{"formula": "α-quartz SiO₂", "sg": "P3₂21", "case": "C–Mg defect pair (C_{Si}–Mg_{Si}), charge -2, C1 symmetry, local vibrational mode: the 3rd highest of 4, in a phonon gap", "xc": "r2SCAN meta-GGA", "share of the mode's kinetic energy (on an O 1.44 Å from the defect's C)": 0.23, "share of the mode's kinetic energy (on the defect's C)": 0.20, "share of the mode's kinetic energy (on a nearby Si, the higher in share of 2 such)": 0.17, "share of the mode's kinetic energy (on an O 1.45 Å from the defect's C)": 0.14, "share of the mode's kinetic energy (on a nearby Si, the lower in share of 2 such)": 0.13, "share of the mode's kinetic energy (on an O 1.27 Å from the defect's C)": 0.04}
{"formula": "Si", "case": "C–In defect pair (C_{Si}–In_{Si}), charge -1, C3v symmetry, local vibrational mode: the highest of 2, 2-fold degenerate", "xc": "r2SCAN meta-GGA", "share of the mode's kinetic energy (on the defect's C)": 0.81, "share of the mode's kinetic energy (on a Si 1.95 Å from the defect's C, the highest in share of 3 such)": 0.06, "share of the mode's kinetic energy (on a Si 1.95 Å from the defect's C, the 2nd highest in share of 3 such)": 0.06, "share of the mode's kinetic energy (on a Si 1.95 Å from the defect's C, the 3rd highest in share of 3 such)": 0.06}
{"formula": "4H-SiC", "sg": "P63mc", "case": "interstitial N next to interstitial N, 4H polytype, charge 0, C1 symmetry, local vibrational mode: the 2nd highest of 5 found about its light atoms, shared by the defect's N and N", "xc": "r2SCAN meta-GGA", "share of the mode's kinetic energy (on the defect's N with the longer distance to its nearest C)": 0.48, "share of the mode's kinetic energy (on a C 1.43 Å from the defect's N)": 0.17, "share of the mode's kinetic energy (on a C 1.46 Å from the defect's N)": 0.16, "share of the mode's kinetic energy (on the defect's N with the shorter distance to its nearest C)": 0.13, "share of the mode's kinetic energy (on a Si 1.66 Å from the defect's N)": 0.04, "angle of the motion from the c axis (for the defect's N with the longer distance to its nearest C) [degrees]": 59}
{"formula": "Ge", "case": "In–H defect pair (In_{Ge}–Hᵢ), at the measured lattice, charge 0, Cs symmetry, local vibrational mode: the 2nd highest of 3", "xc": "r2SCAN meta-GGA", "remark": "the cell may be too small", "share of the mode's kinetic energy (on the defect's H)": 0.95, "share of the mode's kinetic energy (on a Ge 1.56 Å from the defect's H)": 0.03, "angle of the motion from a ⟨100⟩ direction (for the defect's H) [degrees]": 27}
{"formula": "cubic Y₂O₃", "sg": "Ia3̄", "case": "Al–Zr defect pair (Al_{Y}–Zr_{Y}), charge -1, C1 symmetry, local vibrational mode: the only one found about its light atoms, mainly a stretch of O-Al", "xc": "r2SCAN meta-GGA", "remark": "the structure may be metastable in r2SCAN", "share of the mode's kinetic energy (on an O 1.82 Å from the defect's Al)": 0.47, "share of the mode's kinetic energy (on the defect's Al)": 0.23, "share of the mode's kinetic energy (on an O 1.85 Å from the defect's Al)": 0.03, "angle of the motion from a ⟨110⟩ direction (for the defect's Al) [degrees]": 20}
{"formula": "β-Ga₂O₃", "sg": "C2/m", "case": "H–H defect pair (Hᵢ–Hᵢ), charge 0, Cs symmetry, local vibrational mode: the 2nd highest of 4, mainly a rattling of the whole H2 molecule", "xc": "r2SCAN meta-GGA", "remark": "the structure may be metastable in r2SCAN", "share of the mode's kinetic energy (on one of the defect's two H)": 0.48, "share of the mode's kinetic energy (on the other of the defect's two H)": 0.47}
{"formula": "ZnGaInO₄", "sg": "P2/m", "case": "Al–vacancy defect pair (Al_{Ga}–V_{O}), Ga and Zn ordered in rows, charge +2, C1 symmetry, local vibrational mode: the 4th highest of 4, mostly of atoms other than the defect's Al", "xc": "r2SCAN meta-GGA", "remark": "the structure may be metastable in r2SCAN; may lie within the host's longitudinal optical band", "share of the mode's kinetic energy (on a nearby O, the highest in share of 3 such)": 0.43, "share of the mode's kinetic energy (on an O 1.81 Å from the defect's Al)": 0.23, "share of the mode's kinetic energy (on a nearby O, the 2nd highest in share of 3 such)": 0.10, "share of the mode's kinetic energy (on a nearby O, the 3rd highest in share of 3 such)": 0.08, "share of the mode's kinetic energy (on the defect's Al)": 0.05, "share of the mode's kinetic energy (on an O 1.76 Å from the defect's Al)": 0.02}
{"formula": "GaN", "case": "O in an interstitial position, charge 0, Cs symmetry, local vibrational mode: the 3rd highest of 3, in a phonon gap", "xc": "r2SCAN meta-GGA", "share of the mode's kinetic energy (on an N 1.46 Å from the defect's O)": 0.43, "share of the mode's kinetic energy (on the defect's O)": 0.32, "share of the mode's kinetic energy (on a Ga 1.82 Å from the defect's O)": 0.05, "share of the mode's kinetic energy (on a nearby Ga, the higher in share of 2 such)": 0.04, "share of the mode's kinetic energy (on a nearby Ga, the lower in share of 2 such)": 0.04, "angle of the motion from the c axis (for the defect's O) [degrees]": 65}